DFT results

crystal & space group & functional & result \\
\hline
monoclinic Rb2Sb4S7 & P2_1/c, monoclinic & r2SCAN+rVV10 & C44 17.6 GPa; C55 12.1 GPa; C66 10.6 GPa; C15 1.1 GPa; C25 2.5 GPa; C35 0.2 GPa \\
monoclinic Sn2Cu3Sr & C2/m, monoclinic & r2SCAN meta-GGA & unscreened Drude plasma frequency ħω_p 4.23 eV; minimum unscreened plasma energy over polarizations 2.62 eV; lowest-energy plasmon 12.41 eV; plasmonic figure of merit −ε′/ε″ at 633 nm 0.01; solar-weighted absorptance of an optically thick sample 43 %; visible light transmittance of a 10 nm film 31 % \\
monoclinic CoAgTeO6 & Cc, monoclinic & r2SCAN+U & 4d orbital population per Ag atom (occupied states) 9.4; centre of gravity of the occupied Ag 4d states with respect to the top of the valence band -2.71 eV; 3d orbital population per Co atom (occupied states) 6.9; centre of gravity of the occupied Co 3d states with respect to the top of the valence band -3.68 eV; 5s orbital population per Te atom (occupied states) 0.7; centre of gravity of the occupied Te 5s states with respect to the top of the valence band -9.90 eV \\
ScCo2B4 & Immm & r2SCAN meta-GGA & maximum spin moment within an atomic sphere 0.85 μB \\
Ti3Pd5 & Ibam & r2SCAN meta-GGA & formation energy per atom -0.63 eV/atom \\
monoclinic Pt2ZnNa2O6 & C2/m, monoclinic & r2SCAN meta-GGA & band gap E_g neglecting spin-orbit coupling (r2SCAN) 2.38 eV \\
trigonal MgPbKCl6 & P-31c, trigonal & r2SCAN+rVV10 & mean Bader charge on potassium atoms 0.87 e; mean Bader charge on lead atoms 1.50 e; mean Bader charge on magnesium atoms 1.74 e; mean Bader charge on chlorine atoms -0.69 e \\
Ba2Al6O11 & Pnnm & r2SCAN meta-GGA & c-axis electron effective mass 0.41 m_e; electron effective mass along the a axis 0.42 m_e; b-axis electron effective mass 0.47 m_e \\
monoclinic RhNb8Ta2 & C2/m, monoclinic & r2SCAN meta-GGA & shortest Nb–Nb distance 2.77 Å; shortest Nb–Rh distance 2.79 Å; shortest Ta–Nb distance 2.79 Å \\
orthorhombic InSc3B4 & Pmmm, orthorhombic & r2SCAN meta-GGA & intraband plasma frequency 3.99 eV; Fermi velocity v_F (rms) 4.59 ×10⁵ m/s; resistivity–mean free path product (ρλ) 15.7 ×10⁻¹⁶ Ω m²; ħω_p,min 3.39 eV; largest intraband plasma frequency 4.82 eV; product of bulk resistivity and mean free path (ρ_0λ) along the optimal axis 10.4 ×10⁻¹⁶ Ω m² \\
β-ZnP2 & P2_1/c, monoclinic & r2SCAN meta-GGA & C11 131 GPa; C12 56.0 GPa; C13 47.0 GPa; C22 141 GPa; C23 25.4 GPa; C33 152 GPa \\
tetragonal In4ZnPt & P4/mmm, tetragonal & r2SCAN meta-GGA & density of states at the Fermi level 0.34 per eV per atom \\
hexagonal SnSc2C & P6_3/mmc, hexagonal & r2SCAN meta-GGA & calculated E_g 0.00 eV \\
BaSr2AlO4F & I4/mcm & r2SCAN meta-GGA & modulus of rigidity (G) 61.3 GPa; Young's modulus E 152 GPa; lateral contraction ratio ν 0.24; volumetric mass density 5.26 g/cm³; inverse volume compressibility 99.0 GPa; universal anisotropy 0.06 \\
monoclinic SnLaRbS4 & P2_1/m, monoclinic & HSE06 hybrid DFT & calculated minimum direct band gap 3.27 eV; calculated E_gap with SO coupling 3.07 eV; calculated spin-orbit-corrected direct band-gap energy 3.27 eV \\
ScV2Ga4 & I4/mmm & r2SCAN + spin-orbit coupling & μ_orb of V (spins ∥ c) -0.022 μB; μ_orb of V (spins ∥ a) -0.020 μB \\
orthorhombic AlIrSi & Amm2, orthorhombic & r2SCAN meta-GGA & 5d orbital population per Ir atom (occupied states) 8.1; barycentre of the filled part of the Ir 5d band referenced to the Fermi energy -3.84 eV; 3p orbital population per Al atom (occupied states) 2.0; barycentre of the filled part of the Al 3p band referenced to the Fermi energy -5.03 eV; 3p orbital population per Si atom (occupied states) 2.8; barycentre of the filled part of the Si 3p band referenced to the Fermi energy -4.62 eV \\
orthorhombic AlGa6In2 & Cmmm, orthorhombic & r2SCAN meta-GGA & Im ε_inter at ħω = 3 eV 9.4; Im ε_inter at ħω = 5 eV 1.8 \\
orthorhombic CoZr3Si2 & Pnma, orthorhombic & r2SCAN meta-GGA & mean Bader charge on zirconium atoms 1.41 e; mean Bader charge on cobalt atoms -1.24 e; mean Bader charge on silicon atoms -1.50 e \\
orthorhombic NiYCa & Cmcm, orthorhombic & r2SCAN meta-GGA & modulus of rigidity (G) 18.6 GPa; Young's modulus E 47.9 GPa; lateral contraction ratio ν 0.29; volumetric mass density 3.82 g/cm³; inverse volume compressibility 36.0 GPa; universal anisotropy 0.69 \\
tetragonal Zn9Au2Sr & I4_1/amd, tetragonal & r2SCAN meta-GGA & modulus of rigidity (G) 40.5 GPa; Young's modulus E 106 GPa; lateral contraction ratio ν 0.30; volumetric mass density 8.86 g/cm³; inverse volume compressibility 89.3 GPa; universal anisotropy 0.38 \\
orthorhombic InTl2I3 & Immm, orthorhombic & HSE06 hybrid DFT & calculated minimum direct band gap 2.10 eV; calculated E_gap with SO coupling 1.86 eV; calculated spin-orbit-corrected direct band-gap energy 1.86 eV \\
monoclinic NbMnTlTe3 & P2_1/m, monoclinic & HSE06 hybrid DFT & calculated E_g 0.00 eV \\
rhombohedral Pd9Ca2Sr & R-3m, rhombohedral & r2SCAN meta-GGA & mean Bader charge on strontium atoms 1.42 e; mean Bader charge on calcium atoms 1.39 e; mean Bader charge on palladium atoms -0.47 e \\